Calculated properties

With r2SCAN, we obtain for LaMgPt₄ in No. 216 a volume of 19 Å3/atom.
Calculations on In2Ir2O7 in Fd-3m with r2SCAN yield a DOS at the Fermi level of 0.37 per eV per atom.
Calculations on YRh₆As₄ in No. 187 with r2SCAN yield a ρ × λ (worst axis) of 23.0 ×10⁻¹⁶ Ω m².
With r2SCAN+rVV10, we obtain for FrHS₃ in No. 4 a volume of 28 Å3/atom.
Calculations on Hf₄ZnN₂ in No. 63 with r2SCAN (remark: metallic, and in good metals electrons carry most of the heat) yield a κ_el at room temperature from the Wiedemann–Franz relation of 27 W/(m K), a B/G of 1.60, a longitudinal wave speed c_L of 5.23 km/s, a transverse sound velocity of 3.06 km/s, a Debye-averaged speed of sound of 3.39 km/s, a Debye temp. of 410 K and a κ_L,min of 1.0 W/(m K).
Calculations on LiYbAs in Pnma with r2SCAN yield a centroid of the occupied As 4p PDOS (E_F = 0) of -3.29 eV.
With r2SCAN+rVV10, we obtain for C₁₂H₈O₄ in No. 2 a convex hull distance ΔE_hull of 192 meV atom⁻¹, a cohesive energy of 5.45 eV/atom and a crystal density of 1.43 g cm⁻³.
With r2SCAN, we obtain for NbMn₂B₄ in No. 71 (remark: metallic, and in good metals electrons carry most of the heat) a B/G of 1.20, a longitudinal wave speed c_L of 9.03 km/s, a transverse sound velocity of 5.67 km/s, a Debye-averaged speed of sound of 6.25 km/s, a Debye temp. of 898 K and a κ_L,min of 2.6 W/(m K).
With HSE06, we obtain for CuFe₂(P₂O₇)₂ in No. 14 a calculated energy band gap of 3.9 eV.
With r2SCAN, we obtain for Sc₂ZrFe in No. 63 an elastic stiffness C11 of 128 GPa, an elastic stiffness C12 of 56.9 GPa, an elastic stiffness C13 of 45.2 GPa, an elastic stiffness C22 of 112 GPa, an elastic stiffness C23 of 56.5 GPa and an elastic stiffness C33 of 115 GPa.
With r2SCAN shifted to the HSE06 gap, we obtain for Rb3ScNb2O8 in P-3m1 a real part of the refractive index at 589 nm with the electric field perpendicular to c of 1.82 and a refractive index along the c axis at 589 nm of 1.88.
With HSE06, we obtain for C₁₃H₁₆N₄O₅ in No. 9 a calculated E_g^dir of 3.95 eV and a calculated E_g^SOC of 3.95 eV.
Calculations on HfIrAl in No. 62 with r2SCAN yield an ε_1 at 633 nm of 2.9 and an imaginary part of the dielectric function at 633 nm of 20.
Calculations on SrCa₃Ni in No. 2 with r2SCAN+rVV10 (remark: metallic, and in good metals electrons carry most of the heat) yield a B/G of 2.16, a longitudinal wave speed c_L of 3.57 km/s, a transverse sound velocity of 1.91 km/s, a Debye-averaged speed of sound of 2.13 km/s, a Debye temp. of 193 K and a κ_L,min of 0.38 W/(m K).
Calculations on Ca3Au2Bi3 in Cmcm with r2SCAN+rVV10 yield a formation enthalpy of -0.7 eV/atom.
With r2SCAN+U, we obtain for Rb₂GaPu₃O₁₂ in No. 12 a rubidium 4p occupation number per atom of 6.0, a mean energy of the filled rubidium 4p states measured from the valence band edge of -9.70 eV, a gallium 4s occupation number per atom of 0.5, a mean energy of the filled gallium 4s states measured from the valence band edge of -7.38 eV, a gallium 4p occupation number per atom of 0.6 and a mean energy of the filled gallium 4p states measured from the valence band edge of -4.46 eV.
With r2SCAN, we obtain for Mg₁₄AgSn in No. 123 a modulus of elasticity in shear of 19.5 GPa, a modulus of elasticity in tension of 50.8 GPa, a Poisson's coefficient ν of 0.30, a crystal density of 2.68 g cm⁻³, a B of 43.4 GPa and an A^U of 1.1.
With r2SCAN+U+rVV10, we obtain for K₂MnI₂Cl₂ in No. 12 a m*_DOS (electrons) of 4.2 m₀, an effective conduction band density of states (300 K) of 2.2e+20 cm⁻³, an energy difference from the first conduction band to the next with the same spin of 0.18 eV, a hole effective mass m_h* of 3.0 m₀, a m_dh* of 6.2 m₀ and a valence-band effective DOS at room temperature of 3.9e+20 cm⁻³.
With r2SCAN+rVV10, we obtain for Cd₂ZnTe₃ in No. 9 a bulk modulus K of 46 GPa.
Calculations on CdSnSbAs in I212121 with HSE06 yield a calculated E_g^dir of 0.11 eV and a calculated E_g^SOC of 0.00 eV.
With r2SCAN, we obtain for TiGaAl in No. 141 an unscreened free-carrier plasma energy ħω_p of 3.54 eV, a minimum principal-axis bare plasma energy ħω_p,min of 3.09 eV, a lowest plasmon energy of 16.22 eV, a fraction of incident sunlight absorbed by an opaque specimen of 44 %, a fraction of daylight transmitted by a 10-nm-thick film of 22 % and a hyperbolic bandwidth of 0.00 eV.
Calculations on ScGaF6 in Fm-3m with r2SCAN yield a convex hull distance ΔE_hull of 6 meV atom⁻¹, a cohesive energy of 5.10 eV/atom and a crystal density of 3.21 g cm⁻³.
With r2SCAN, we obtain for Ca₃Cu₈Ga₃ in No. 12 a copper 3d occupation number per atom of 9.8, a centroid of the occupied Cu 3d PDOS (E_F = 0) of -3.12 eV, a gallium 4s occupation number per atom of 1.5, a centroid of the occupied Ga 4s PDOS (E_F = 0) of -6.41 eV, a gallium 4p occupation number per atom of 2.9 and a centroid of the occupied Ga 4p PDOS (E_F = 0) of -2.68 eV.
Calculations on Na₂PuCl₅ in No. 63 with r2SCAN+rVV10 yield a calculated E_g^dir of 0.94 eV and a calculated E_g^SOC of 0.88 eV.
With HSE06, we obtain for C16H16N4O3 in P-1 a calculated energy band gap of 2.7 eV.
With r2SCAN, we obtain for Sc₅CBi₂Sb in No. 123 a scandium 3d occupation number per atom of 1.8, a centroid of the occupied Sc 3d PDOS (E_F = 0) of -2.47 eV, a carbon 2p occupation number per atom of 3.5, a centroid of the occupied C 2p PDOS (E_F = 0) of -3.11 eV, a bismuth 6s occupation number per atom of 1.7 and a centroid of the occupied Bi 6s PDOS (E_F = 0) of -11.78 eV.
With r2SCAN+rVV10, we obtain for Ag₅Ge₂Te₇ in No. 5 an average Bader volume of Ag of 24.8 Å^3, an average Bader volume of Ge of 21.1 Å^3 and an average Bader volume of Te of 37.3 Å^3.
With r2SCAN+rVV10, we obtain for Ca3SbP in C2/m an electron effective mass along the c axis of 0.67 m₀, a b-axis electron effective mass of 0.75 m₀ and an effective electron mass along a* of 6.3 m₀.
With r2SCAN, we obtain for LaBC in No. 19 (remark: metallic, and in good metals electrons carry most of the heat) a B/G of 2.05, a longitudinal wave speed c_L of 5.40 km/s, a transverse sound velocity of 2.94 km/s, a Debye-averaged speed of sound of 3.28 km/s, a Debye temp. of 390 K and a κ_L,min of 1.0 W/(m K).
With r2SCAN+rVV10, we obtain for GeH₄ in No. 19 a shortest Ge–H distance of 1.52 Å.
With r2SCAN, we obtain for CaLa2Pt9 in R-3m a ρ × λ (worst axis) of 32.9 ×10⁻¹⁶ Ω m².
Calculations on C6H16BrN in P21 with r2SCAN+rVV10 yield a B/G of 2.21, a longitudinal wave speed c_L of 3.53 km/s, a transverse sound velocity of 1.87 km/s, a Debye-averaged speed of sound of 2.09 km/s, a Debye temp. of 302 K and a κ_L,min of 0.95 W/(m K).